Simulation summary

PBEsol on r2SCAN+rVV10 geometries run on isolated slab with 7 metal-atom layers built from bulk ferroelectric Pca21 Hf0.5Zr0.5O2 in the (101) orientation, spontaneous polarization along c, Hf/Zr/Hf/Zr plane sequence, bare slab (remark: not checked against measurements; it may have no barrier to the lower form; only metastable) finished: vacuum level step across the film (positive-polarization side minus negative-polarization side) = -1.77 eV
r2SCAN on r2SCAN+rVV10 geometries run on isolated slab with 5 metal-atom layers built from bulk ferroelectric Pca21 HfO2 in the (111) orientation, polar axis along c, N-for-O substitution on the positive face and H⁺ adsorption on the negative face, 1 of each per 45 Å² cell (remark: not checked against measurements; sensitive to the arrangement of H) finished: vacuum level step across the film (positive-polarization side minus negative-polarization side) = 0.46 eV
r2SCAN+rVV10 run on isolated slab with 8 metal-atom layers built from bulk ferroelectric Pca21 ZrO2 in the (011) orientation, clean slab at -3% equibiaxial strain, polar axis along [001] (remark: not checked against measurements; it may have no barrier to the lower form; only metastable) finished: vacuum level step across the film (positive-polarization side minus negative-polarization side) = -1.27 eV